Computed values

| Formula | Case | Theory | Remark | Result |
|---|---|---|---|---|
| *HCOOH → *CHOH + *O on CH$_2$CHCH$_2$*-precovered Ru(0001), 2.9 CH$_2$CHCH$_2$* nm⁻² | periodic surface cell of 1.02 square nanometres | optB88-vdW//rev-vdW-DF2 | the same calculation in rev-vdW-DF2 missed its lab check on clean surfaces' barriers; an adsorbed state may be short-lived | reverse activation barrier from the separately adsorbed products 1.03 eV |
| reaction SiH3CH3* → CH3* + SiH3* on Co/Si-terminated CoSi(100) precovered with 3.2 Me-amd per nm² | 1.56 nm² cell, Me-amd: N,N'-dimethylacetamidinate | r2SCAN+rVV10//rev-vdW-DF2 | the same calculation in rev-vdW-DF2 missed its lab check on clean surfaces' barriers; the layer has a lower arrangement that the search missed; the slab's lower magnetic state isn't used | reverse activation barrier from the separately adsorbed products 1.53 eV; energy of the transition state relative to the gas-phase reactant 0.60 eV |